First-principles data

Q: What does PW6B95-D3(BJ)//ωB97X-D3(BJ) give for the gas-phase reaction In(CH3)2(NH2) + NH3 → In(CH3)(NH2)2 + CH4?
A: The reaction enthalpy ΔHr (298 K) is -32.4 kJ/mol.